Computed values

Ti2V2O7 (010) surface (C2/m, #12), 4.3 Å thin film by HSE06 (remark: doubtful: it includes the strain energy of another functional's geometry) => surface energy 1.13 J/m²
GaAgTe2 (010) surface (P21/c, #14), 4.1 Å thin film by HISS => computed smallest direct gap 2.933 eV [expt.: bulk GaAgTe2 (chalcopyrite, I-42d): band gap 1.32 eV (298 K, direct)]
fergusonite NbLuO4 (110) surface, 14.0 Å thin film by sX-LDA => ionization potential 6.78 eV
Lu3Y2LaO9 (Cm, #8), neutral point defect La_i, calculated in a cell of 30 atoms by SOGGA11 => computed widest gap near the Fermi level 2.356 eV, computed gap between filled and empty levels 0.000 eV